Computed values

With full matrix elements in PBEsol, on HSE06's bands, we obtain for monoclinic cesium gallium selenide (CsGaSe2) (C2/c, No. 15) (carriers: holes) a μh from full matrix elements of 1 cm2/V·s.

With r2SCAN, we obtain for monoclinic nickel iridium germanide (Ni3IrGe4) (P21/m, No. 11) a V/N of 13.9 Å3/atom.